We ran HSE06 ΔSCF on r2SCAN+rVV10 geometries on a surface Al atom (bonded to 5 O, and to O of the adsorbate; 1.9 Å below the adsorbate-free surface's top heavy atom) beside intact adsorbed HCOOH on amorphous Al2O3 surface with OH at an areal density of 7.2 nm⁻² (θ = 0.90 nm⁻²) (remark: one small patch, and a learned potential made the glass; the surface is metastable, as it has a lower form; its calibration, in a metal, may not carry over; at best metastable, as a reacted form is lower) and found that its EB(Al 2p3/2) (adsorbate-free surface E_vac = 0, calibrated to one experimental line) is 80.08 eV.

When a surface Al atom (bonded to 9 Al, and to Zr of the adsorbate; level with the adsorbate-free surface's top heavy atom; one of 2 alike) beside intact adsorbed ZrCl4 on Al(111) (clean surface) (θ = 0.91 nm⁻²) is calculated with RPBE ΔSCF on r2SCAN+rVV10 geometries (remark: its lab check passed, but had no case like this), the Al 2p3/2 XPS peak position on a Fermi-referenced binding-energy scale calibrated with one measured line is 72.47 eV and the XPS chemical shift of Al 2p3/2 from the substrate component is -0.17 eV.

When an Al atom (bonded to O and 2 C, and to O of the surface) of intact adsorbed AlMe2(OiPr) on amorphous SiO2 with 4.1 Si-CH3 groups/nm² (θ = 0.69 nm⁻²) is calculated with PBEsol ΔSCF on r2SCAN+rVV10 geometries (remark: its lab check passed, but had no case like this; one small patch, and a learned potential made the glass; its calibration, in a metal, may not carry over), the EB(Al 2p3/2) (adsorbate-free surface E_vac = 0, calibrated to one experimental line) is 78.38 eV.

When an Al atom (bonded to H and N, and to 2 Ru of the surface) of intact adsorbed AlH3(NMe3) on pristine RuAl (110) facet (θ = 1.00 nm⁻²) is calculated with PBEsol ΔSCF on r2SCAN+rVV10 geometries (remark: its lab check passed, but had no case like this; partly dissociated, with a bond stretched by over 18%; its calibration, in a metal, may not carry over), the Al 2p3/2 XPS peak position on a Fermi-referenced binding-energy scale calibrated with one measured line is 72.71 eV.